DFT results

Crystal, Symmetry, Method, Bulk modulus [GPa]
NiPt3Ge2Si2, Pm, SevenNet-0 (machine-learned potential), 148
Sc2Sb2S3Te3, Cm, PET-OMat-S+D3(BJ) (machine-learned potential), 34